Simulation summary

Al2CS in R3m, no. 160, uniaxial strain ∥ [1-100]: +1%, transverse dimensions constant
functional: PET-OMAD-S (machine-learned potential)
strain energy: 1.055 meV/atom
tension-positive uniaxial stress: 2.171 GPa

wurtzite SiGe in P6_3mc, no. 186, +4.5% (0001) biaxial strain
functional: DFT (r2SCAN)
strain energy: 52.92 meV/atom
average in-plane normal stress (+ tensile, − compressive): 7.906 GPa

Sn2CdMgO6 in R3, no. 146, uniaxial strain ∥ [1-100]: +2%, transverse dimensions constant
functional: MACE-MPA-0 (machine-learned potential)
strain energy: 3.903 meV/atom
tension-positive uniaxial stress: 4.920 GPa

Al in Fm-3m, no. 225, -3.6% (110) biaxial strain
functional: DFT (r2SCAN)
remark: doubtful: it includes the strain energy of another functional's geometry
strain energy: 16.04 meV/atom

tetragonal CoLa2O4 in I4/mmm, no. 139, uniaxial strain ∥ [100]: +2%, transverse dimensions constant
functional: PET-OMat-S (machine-learned potential)
strain energy: 2.957 meV/atom
tension-positive uniaxial stress: 3.363 GPa

Ga2SeS in P3m1, no. 156, uniaxial strain ∥ [11-20]: +2%, transverse dimensions constant
functional: PET-OMat-S+D3(BJ) (machine-learned potential)
strain energy: 2.804 meV/atom
tension-positive uniaxial stress: 1.914 GPa

NbTiSr2O6 in P4/mmm, no. 123, +1.5% (001) biaxial strain
functional: PET-MAD-S 1.6 (machine-learned potential)
strain energy: 6.541 meV/atom
average in-plane normal stress (+ tensile, − compressive): 5.417 GPa

ZrHfN2 in C2/m, no. 12, -3% uniaxial strain parallel to [001]
functional: PET-MAD-S 1.6 (machine-learned potential)
strain energy: 14.65 meV/atom
tension-positive uniaxial stress: -13.52 GPa

In7N2P3As2 in Cm, no. 8, -1.5% (010) biaxial strain
functional: GFN1-xTB (tight binding)
strain energy: 3.002 meV/atom
average in-plane normal stress (+ tensile, − compressive): -1.353 GPa

SnGeSi in Cm, no. 8, +1.6% equibiaxial strain in (001), other strain components zero
functional: GFN1-xTB (tight binding)
strain energy: 6.441 meV/atom
average in-plane normal stress (+ tensile, − compressive): 2.393 GPa

Ru2Mg3 in P4_132, no. 213, +0.5% (001) biaxial strain
functional: PET-OMAD-S (machine-learned potential)
strain energy: 0.356 meV/atom
average in-plane normal stress (+ tensile, − compressive): 0.753 GPa

AlGaCu2O4 in Pnnm, no. 58, -3% (001) biaxial strain
functional: DFT (PBEsol)
strain energy: 28.19 meV/atom
average in-plane normal stress (+ tensile, − compressive): -14.63 GPa

SnSiS2Se2, sheet, ε_biax = +3% in plane
functional: DFT (r2SCAN)
strain energy: 21.30 meV/atom
average in-plane stress σ2D (+ tensile, − compressive): 2.902 N/m

rock-salt PbSe in Fm-3m, -1% uniaxial strain along [111]
functional: DFT (PBE)
strain energy: 0.439 meV/atom
tension-positive uniaxial stress: -0.455 GPa

Al2AgCo in P4/mmm, no. 123, -3.6% (001) biaxial strain
functional: PET-OMat-S (machine-learned potential)
strain energy: 11.10 meV/atom
average in-plane normal stress (+ tensile, − compressive): -3.691 GPa

CoIrNi2Si8 in R-3m, +2% uniaxial strain along [0001]
functional: DFT (PBE)
remark: doubtful: it includes the strain energy of another functional's geometry
strain energy: 0.572 meV/atom